Computed values

When Y5Ge3 in P63/mcm (external pressure of 6 GPa) is calculated with r2SCAN, the ΔV/V_0 is -6.821 %. We ran PBEsol on EuCu2Si2 in I4/mmm (external pressure of 16 GPa) and found that its ΔV/V_0 is -10.74 %.